Task: estimate the r²SCAN result for La3Rh3Si2 in Pnma.
Answer: number of 5d electrons per lanthanum atom in filled states 2.1, normalized first moment of the occupied La 5d projected density of states about EF -2.36 eV, number of 4f electrons per lanthanum atom in filled states 0.2, normalized first moment of the occupied La 4f projected density of states about EF -1.91 eV, number of 4d electrons per rhodium atom in filled states 8.4 and normalized first moment of the occupied Rh 4d projected density of states about EF -2.66 eV

Q: What does r²SCAN give for SrLaPt2Ga2 in P-3m1?
A: The wavelength at the reflectance minimum is 420 nm and the minimum reflectance of the dip is 32 %.

Q: What does r²SCAN give for Mg2Au9 in C2/m (remark: metallic, and in good metals electrons carry most of the heat)?
A: The ratio of bulk to shear moduli (K/G) is 4.12, the longitudinal speed of sound is 3.35 km s⁻¹, the S-wave velocity VS is 1.44 km s⁻¹, the mean acoustic wave velocity is 1.62 km s⁻¹, the θ_Debye is 187 K and the minimum lattice thermal conductivity is 0.52 W/m-K.

Q: What does r2SCAN+rVV10 give for Ba3Ce2ThBi6 in C2/m?
A: The magnetic moment per atom is 0.00 Bohr magnetons per atom.

Q: What does r2SCAN+rVV10 give for RbErS2 in R-3m?
A: The minimum erbium–sulfur bond distance d_min is 2.73 Å and the minimum rubidium–sulfur bond distance d_min is 3.29 Å.

Task: estimate the r²SCAN result for CeAu3Al7 in R-3c.
Answer: CIELAB lightness 80, CIELAB a* (+ red, − green) 0.00, yellowness (b*) 1 and chroma in the CIE L*a*b* colour space 1

Task: estimate the r2SCAN+U result for V3OF5 in C2/m.
Answer: elastic stiffness constant C44 30.4 GPa, elastic stiffness constant C55 74.8 GPa, elastic stiffness constant C66 29.1 GPa, elastic stiffness constant C15 -16.0 GPa, elastic stiffness constant C25 42.5 GPa and elastic stiffness constant C35 -8.1 GPa

Q: What does r2SCAN+rVV10 give for Ba3Fe3Se7 in P63mc?
A: The ratio of bulk to shear moduli (K/G) is 3.40, the longitudinal speed of sound is 2.90 km s⁻¹, the S-wave velocity VS is 1.33 km s⁻¹, the mean acoustic wave velocity is 1.50 km s⁻¹, the θ_Debye is 146 K and the minimum lattice thermal conductivity is 0.33 W/m-K.

Task: estimate the r²SCAN result for LiCu3S2 in Ibam.
Answer: minimum copper–sulfur bond distance d_min 2.14 Å and minimum lithium–sulfur bond distance d_min 2.43 Å

Q: What does r²SCAN give for Pb2Cu7(AsO4)6 in P-1?
A: The bulk modulus B is 89 GPa.

Task: estimate the r²SCAN result for Zn5Al2 in P4/mbm.
Answer: rigidity modulus 21.2 GPa, modulus of elasticity 58.1 GPa, Poisson's ratio 0.37, mass density 5.70 g/cc, incompressibility K 70.8 GPa and universal anisotropy factor AU 0.99

Q: What does r2SCAN+rVV10 give for KRhTe2 in P-3m1?
A: The electron DOS effective mass is 1.1 mₑ, the electron effective density of states (Nc) at room temperature is 2.7e+19 cm^-3, the energy distance from the lowest conduction band to the next is 1.16 eV, the effective mass of holes is 1.7 mₑ, the hole DOS effective mass is 2.9 mₑ and the effective valence band density of states (300 K) is 1.2e+20 cm^-3.

Q: What does r²SCAN give for EuCmO4 in R-3m?
A: The calculated energy gap for the semiconducting spin direction is 3.80 eV.

Q: What does r²SCAN give for Li2Sc2IrPdSn2 in P-4m2?
A: The minimum lithium–scandium bond distance d_min is 2.78 Å, the minimum scandium–iridium bond distance d_min is 2.78 Å, the minimum lithium–tin bond distance d_min is 2.80 Å and the minimum palladium–tin bond distance d_min is 2.81 Å.

Task: estimate the r²SCAN result for Na3MnAs2 in Ibam.
Answer: minimum manganese–arsenic bond distance d_min 2.52 Å and minimum sodium–arsenic bond distance d_min 2.93 Å

Q: What does r2SCAN+rVV10 give for Y3AsTe2 in C2/m?
A: The plasma frequency is 3.57 eV, the r.m.s. Fermi speed is 5.73 ×10⁵ m/s, the λ × ρ0 is 22.9 ×10⁻¹⁶ Ω m², the smallest principal plasma frequency is 2.94 eV, the largest principal plasma frequency is 3.90 eV and the ρ × λ (best axis) is 19.3 ×10⁻¹⁶ Ω m².

Task: estimate the r²SCAN result for TaPd2Au in Pmmm.
Answer: ΔHf -0.30 eV/atom

Q: What does r2SCAN+U+rVV10 give for CoPaI6 in P-31m?
A: The size of the spin moment per cobalt atom with spin-orbit interaction included is 1.98 μB.

Task: estimate the r2SCAN+U result for MgV2O4 in P1.
Answer: pressure derivative of the band gap -11.6 meV/GPa, calculated dE_g/d ln V 2.06 eV, calculated direct-gap volume deformation potential aV 1.88 eV, d ln μ/d ln V of the magnetic moment μ 0.23 and incompressibility K 178 GPa

Q: What does r2SCAN+rVV10 give for C5H4N4S in Ibam?
A: The electron effective mass is 3.00 mₑ.

Q: What does r²SCAN give for Y2InC in P63/mmc?
A: The worst-axis ρ0λ is 135 ×10⁻¹⁶ Ω m².

Q: What does r²SCAN give for Sc3Mn7B2 in R-3m?
A: The magnetic moment per atom is 0.00 Bohr magnetons per atom.

Task: estimate the r²SCAN result for MgRh3 in I4/mmm.
Answer: number of 4d electrons per rhodium atom in filled states 8.4 and normalized first moment of the occupied Rh 4d projected density of states about EF -2.61 eV

Q: What does r²SCAN give for LaSnGe2 in P4/mmm?
A: The Fermi-level density of states is 0.55 per eV per atom.